First-principles data

| Crystal | System | Theory | Remark | E_seg^FS, solute from a bulk substitutional site in Rh to the TiN fracture surface (negative = binding) [eV] |
|---|---|---|---|---|
| Nb segregant at the Ti-terminated Rh(111)/TiN(111) coincidence interface | one solute per 1.00 nm² of interface, lattice-matched at 16:13 surface cells with a 13.9° twist, mismatch strain of -0.4% and -0.4% taken up by TiN | r²SCAN | not checked against measurements; an idealized interface, with no sites tried inside the TiN; the conductor would break within itself first | 3.38 |